First-principles data

We ran HSE06 on r2SCAN+rVV10 geometries on a free-standing (100) film of 6 cation layers cut from antipolar orthorhombic (Pbca) ZrO2 (indexed on a 10.1 × 5.3 × 5.1 Å cell, 2×1 cell, bare) (remark: not checked against measurements) and found that its surface energy γ (mean of both faces) is 1.62 J/m2, its energy above the bulk monoclinic (P21/c) polymorph is 506.5 meV per cation, its total energy of the corresponding bulk phase relative to the bulk m-phase (P21/c) is 55.1 meV per cation and its abs(E_vac(top face) − E_vac(bottom face)) is 0.00 eV.
When a free-standing (011) film of 4 cation layers cut from polar orthorhombic (Pca21) HfO2 (polar axis c, with 1 × (OH⁻ added on the positive face and H⁺ added on the negative face) per 37 Å² cell) is calculated with LDA on r2SCAN+rVV10 geometries (remark: not checked against measurements), the surface energy γ (mean of both faces, relative to the crystal and free H2O at 0 K) is 1.20 J/m2, the energy with respect to the bulk monoclinic (P21/c) phase and isolated H₂O at 0 K is 743.9 meV per cation, the total energy of the corresponding bulk phase relative to the bulk m-phase (P21/c) is 48.6 meV per cation and the reaction energy ΔE per +/− charge pair deposited on the surfaces of the adsorbate-free slab, with H₂O as reactant (negative if downhill) is -3.699 eV.
We ran LDA on r2SCAN+rVV10 geometries on an isolated slab with 12 metal-atom layers built from bulk ferroelectric Pca21 Hf₀.₅Zr₀.₅O₂ in the (100) orientation (polar axis c, Hf and Zr in alternate planes, bare) (remark: not checked against measurements) and found that its surface energy γ (mean of both faces) is 1.83 J/m2, its energy above the bulk monoclinic (P21/c) polymorph is 286.4 meV per cation, its total energy of the corresponding bulk phase relative to the bulk m-phase (P21/c) is 43.3 meV per cation and its vacuum level on the side the polarization points toward minus that on the opposite side is -0.41 eV.